Within GGA-PBE, ZrHCl [R-3m, #166] is found to have a crystal density of 4.15 g/cm3, a formation energy ΔE_cp relative to the most competing phases of 44 meV/atom, a crystal binding energy relative to isolated atoms of 4.40 eV atom⁻¹ and an electronic density of states at the Fermi level N(E_F) of 0.32 per eV per atom.
PbHfO3 [R3c, #161] was studied in r2SCAN meta-GGA, where its crystal density equals 10.14 g/cm3.
Within r2SCAN meta-GGA, Rb3UTaO7 [Cmcm] is found to have a crystal density of 6.57 g/cm3, a formation energy ΔE_cp relative to the most competing phases of 8 meV/atom and a crystal binding energy relative to isolated atoms of 5.80 eV atom⁻¹.
CsKAu [Pnma, #62] was studied in DFT-LDA, where its crystal density equals 5.48 g/cm3 and its electronic density of states at the Fermi level N(E_F) equals 0.65 per eV per atom.
Within r²SCAN+rVV10, Be3B [Cmcm, #63] is found to have a crystal density of 2.00 g/cm3, a crystal binding energy relative to isolated atoms of 4.49 eV atom⁻¹ and an electronic density of states at the Fermi level N(E_F) of 0.115 per eV per atom.
Within r2SCAN meta-GGA, B2 LiTl is found to have a crystal density of 8.57 g/cm3, a formation energy ΔE_cp relative to the most competing phases of -26 meV/atom, a crystal binding energy relative to isolated atoms of 2.08 eV atom⁻¹ and an electronic density of states at the Fermi level N(E_F) of 0.33 per eV per atom.
LiAcSb2S [P4/nmm, #129] was studied in r²SCAN+rVV10, where its crystal density equals 6.63 g/cm3, its crystal binding energy relative to isolated atoms equals 4.11 eV atom⁻¹ and its electronic density of states at the Fermi level N(E_F) equals 0.29 per eV per atom.
K2BrCl5 [C2/m, #12] was studied in r²SCAN+rVV10, where its crystal density equals 2.44 g/cm3.
Within r²SCAN+rVV10, Hg2PCl2 [C2/m, #12] is found to have a crystal density of 7.09 g/cm3, a formation energy ΔE_cp relative to the most competing phases of -15 meV/atom and a crystal binding energy relative to isolated atoms of 2.16 eV atom⁻¹.
Li3AlP2 [Ibam] was studied in r2SCAN meta-GGA, where its crystal density equals 1.84 g/cm3, its formation energy ΔE_cp relative to the most competing phases equals -77 meV/atom and its crystal binding energy relative to isolated atoms equals 3.37 eV atom⁻¹. As measured, Li3AlP2 (orthorhombic CaF2 superstructure, Ibca) has a density of 1.9 g/cm³ (pycnometry).
Na4Ga3Ge3O12Cl sodalite was studied in r2SCAN meta-GGA, where its crystal density equals 3.27 g/cm3, its formation energy ΔE_cp relative to the most competing phases equals -11 meV/atom and its crystal binding energy relative to isolated atoms equals 4.61 eV atom⁻¹.
Within r2SCAN meta-GGA, Zr3B2N2 [R-3m, #166] is found to have a crystal density of 6.77 g/cm3, a formation energy ΔE_cp relative to the most competing phases of 14 meV/atom, a crystal binding energy relative to isolated atoms of 7.12 eV atom⁻¹ and an electronic density of states at the Fermi level N(E_F) of 0.19 per eV per atom.
Na6H2TeS [P4/mmm, #123] was studied in r²SCAN+rVV10, where its crystal density equals 2.67 g/cm3, its formation energy ΔE_cp relative to the most competing phases equals 34 meV/atom and its crystal binding energy relative to isolated atoms equals 2.51 eV atom⁻¹.
NbCuBe [Imma, #74] was studied in r2SCAN meta-GGA, where its crystal density equals 7.29 g/cm3, its formation energy ΔE_cp relative to the most competing phases equals 42 meV/atom, its crystal binding energy relative to isolated atoms equals 4.81 eV atom⁻¹ and its electronic density of states at the Fermi level N(E_F) equals 0.54 per eV per atom.
Within r2SCAN meta-GGA, Ag2HgAl2Se5 [Cm] is found to have a crystal density of 5.62 g/cm3, a formation energy ΔE_cp relative to the most competing phases of 32 meV/atom and a crystal binding energy relative to isolated atoms of 3.22 eV atom⁻¹.
α-GaGeTe was studied in vdW-DF3-opt2, where its crystal density equals 5.32 g/cm3 and its formation energy ΔE_cp relative to the most competing phases equals 3 meV/atom. Experimentally, it has a density of 5.3 g/cm³ (rhombohedral, directly measured, below X-ray density).